Within r2SCAN+U, MgFeGa4O8 [Cm] is found to have a G of 55.1 GPa, an elastic modulus of 151 GPa, a Poisson coefficient of 0.37, a mass density of 5.54 g cm⁻³, an incompressibility K of 188 GPa and an A_U of 3.3.